[r2SCAN+rVV10] Cs4CeSm3S8 (space group R-3m): volume = 30.3 Å^3/atom
[r2SCAN+rVV10] C3H6Cl4CuN2O (space group P21/c): elastic stiffness constant C44 = 4.0 GPa, elastic stiffness constant C55 = 4.3 GPa, elastic stiffness constant C66 = 14.3 GPa, elastic stiffness constant C15 = 1.1 GPa, elastic stiffness constant C25 = 1.7 GPa, elastic stiffness constant C35 = 0.3 GPa